DFT results

Formula & Symmetry & Case & Theory & Mean distance from Al to its 6 nearest neighbours [Å] \\
\hline
orthorhombic Al1 In1 Se2 & Pmmm, No. 47 & superlattice period 3 + 3 & DFT-r2SCAN & 2.657 \\